Computed values

Calculations on Si3Ge (P-4m2) with Ti on 2.08% of the Si sites (7.5×10²⁰ cm⁻³) (ordered alloy, periodic array of neutral dopants, site beside 2 Si and 2 Ge, at the undoped r2SCAN lattice, no spin-orbit coupling) with TASK on r2SCAN geometries (remark: not checked against measurements) yield an energy of the conduction valley at 0.33 of the way from Γ to Z relative to the band edge (undoped host) of 0.254 eV.